{"formula": "CsCl-type TlBr", "sg": "Pm-3m", "observed": "zone-centre LO phonon 101 cm⁻¹ (infrared reflectivity oscillator fit)", "xc": "DFT-PBEsol", "maximum Gamma-point phonon wavenumber with the LO-TO correction [cm^-1]": 108, "wavenumber of the LO mode at the zone centre [cm^-1]": 108}